Compound; Symmetry; Case; Functional; Result
Hf₄Ti₂TlPbB₁₀; Pmn2₁; -; DFT-r2SCAN; magnetic moment 0.00 μB/atom
WIr; P4/mmm; (101)-oriented surface; DFT-r2SCAN; work function 5.27 eV
TlGa26As27; F-43m; -; r2SCANh; magnetic moment 0.00 μB/atom
Na₂CuCr₂O₈; P-1; -; r2SCAN+U+rVV10; volume 12.7 Å³/atom
LiCaPtIn; F-43m; -; DFT-r2SCAN; bulk modulus 71 GPa
Y3AlO6; P21/c; -; DFT-HSE06; calculated band gap 6.51 eV
Cs6Sb2Se7; P-1; -; HSE06+D3; formation energy -1.06 eV/atom
SrPdS₂; I4₁/amd; neutral V(S); r2SCAN+rVV10; change of the net moment by a vacancy 0.00 μB